Q: What does r²SCAN+rVV10 give for the (001) surface of tetragonal ZrNiSi (I4/mmm) (12.9 Å film)?
A: The electronic DOS in a window of about ±0.2 eV centered on the Fermi energy is 0.550 states/eV per atom.

Task: estimate the HSE06 result for a (10-10) film of MgLaPd2Ge2 (about 8 Å thick (on the ordered crystal's own axes), with Pt for the outermost Pd).
Answer: electronic DOS in a window of about ±0.2 eV centered on the Fermi energy 0.342 states/eV per atom

Q: What does r2SCAN give for a sheet of monoclinic ordered PtS0.5Se0.75Te0.75 (Cm) (2 layers)?
A: The electronic DOS in a window of about ±0.2 eV centered on the Fermi energy is 0.234 states/eV per atom.

Task: estimate the PBEsol result for tetragonal Y3Ru2Zn (P4/mmm).
Answer: electronic DOS in a window of about ±0.2 eV centered on the Fermi energy 0.621 states/eV per atom

Task: estimate the TM result for orthorhombic Mg2YNi (Cmcm).
Answer: electronic DOS in a window of about ±0.2 eV centered on the Fermi energy 0.618 states/eV per atom

Q: What does r2SCAN give for the (11-20) surface of hexagonal PdNi5 (P-6m2) (7.6 Å film)?
A: The electronic DOS in a window of about ±0.2 eV centered on the Fermi energy is 0.977 states/eV per atom, the spin polarization ratio near the Fermi energy is -70.66 % and the max. atomic spin moment m_s is 1.009 μ_B.

Q: What does r2SCAN give for tetragonal Mg4ScSe5 (I4/mmm)?
A: The electronic DOS in a window of about ±0.2 eV centered on the Fermi energy is 0.234 states/eV per atom.

Task: estimate the MVS result for tetragonal Nb2MoGa2 (P4/mbm).
Answer: electronic DOS in a window of about ±0.2 eV centered on the Fermi energy 0.335 states/eV per atom

Q: What does TM give for the (110) surface of orthorhombic SrCaPdGa (Amm2) (10.7 Å film)?
A: The electronic DOS in a window of about ±0.2 eV centered on the Fermi energy is 0.716 states/eV per atom.

Q: What does HSE06 give for a (110) film of PdAuIn2 (about 12 Å thick, with Ag for the outermost In)?
A: The electronic DOS in a window of about ±0.2 eV centered on the Fermi energy is 0.244 states/eV per atom.

Q: What does r²SCAN+rVV10 give for the (101) surface of tetragonal Fe4CoAl (P4/mmm) (10.7 Å film)?
A: The electronic DOS in a window of about ±0.2 eV centered on the Fermi energy is 0.546 states/eV per atom, the spin polarization ratio near the Fermi energy is -46.31 % and the max. atomic spin moment m_s is 3.157 μ_B.

Q: What does HISS give for the (11-20) surface of PdNiAuIn2 (P3m1) (6.6 Å film)?
A: The electronic DOS in a window of about ±0.2 eV centered on the Fermi energy is 0.423 states/eV per atom.